Calculated properties

Within HSE06, a two-dimensional crystal of ZrSSe (bilayer, parallel stacking, Se over Zr) is found to have a theoretical minimum vertical band gap of 1.913 eV.

Within HSE06@PBE, a sheet of WSe2 (two layers, turned 180°, Se over Se) is found to have a theoretical minimum vertical band gap of 2.289 eV.

Within HSE06+D3(BJ)-ATM, a sheet of HfSe2 (two layers, turned 180°, Se over Se) is found to have a theoretical minimum vertical band gap of 2.221 eV.

Within HSE06, a two-dimensional crystal of Bi$_2$Te$_3$ (bilayer, parallel stacking, Te over Bi) is found to have a theoretical minimum vertical band gap of 1.086 eV.